Computed values

1. VSnTeS2Se in Cm, No. 8, constrained to the NbSnTeS2Se lattice: HSE06 hybrid DFT magnetization M 0.20 μB/atom
2. Pb3In4O9 in R32, No. 155: DD-RSH-CAM calculated direct gap Eg,dir 3.606 eV
3. C38H40Cl6N6O2S2 in P-1, No. 2, at p = 1 GPa: mBEEF (remark: doubtful) average electron effective mass 1.06 mₑ
4. BaZrSn2O6 in P4mm, No. 99: HSE06 hybrid DFT calculated direct gap Eg,dir 4.241 eV
5. PbZn2O3 in Immm, No. 71: r2SCAN+D3(BJ) average electron effective mass 0.90 mₑ
6. Y2Pt2In in Immm, No. 71: r2SCAN meta-GGA D(E) averaged from about 0.2 eV below to about 0.2 eV above EF 0.520 states/eV per atom
7. SiC (silicon carbide) in I-4, No. 82: r2SCAN meta-GGA θD^el 1083 K [experiment: SiC (3C, F-43m): Debye temperature 1200 K (quoted as acoustic-phonon Debye temperature, approximate)]
8. ordered SnS1.5Se0.5 in P3m1, No. 156: HSE06@PBE calculated energy band gap 1.39 eV
9. Al2LiAgO4 in P-6m2, No. 187: HSE12s calculated energy band gap 3.67 eV
10. ordered Sr0.5Ca0.5NbO3 in P4/mmm, No. 123: MACE-MPA-0 (machine-learned potential) GH 68.13 GPa, E_Hill 181.6 GPa, elastic stiffness c11 353.5 GPa, elastic stiffness c12 97.68 GPa, elastic stiffness c13 93.79 GPa, elastic stiffness c33 354.3 GPa
11. Ru2NiAl3 in P4/mmm, +0.8% uniaxial strain along [001]: MS-B86bl volume per atom 13.0 Å³/atom
12. Ta4TiAl3 in Fmmm, No. 69, constrained to the Zr4TiAl3 lattice: optB88-vdW D(E) averaged from about 0.2 eV below to about 0.2 eV above EF 1.083 states/eV per atom
13. FeB-type manganese monoboride in Pnma, No. 62, +1.5% biaxial strain in (010), no Poisson relaxation: SevenNet-0 (machine-learned potential) total energy per atom referenced to zero strain 5.277 meV atom⁻¹, mean biaxial stress (tension positive) 6.585 GPa
14. Au3InBi in P3m1, No. 156, +3% biaxial strain in (0001), no Poisson relaxation: r2SCAN meta-GGA (remark: doubtful) total energy per atom referenced to zero strain 20.88 meV atom⁻¹
15. C3H20N4S10 in Fmm2, No. 42: HSE06+D3(BJ) calculated direct gap Eg,dir 2.456 eV
16. ordered Cs0.5Rb1.5PCl5 in Pmm2, No. 25: PET-MAD-S 1.6 (machine-learned potential) volume per atom 31.0 Å³/atom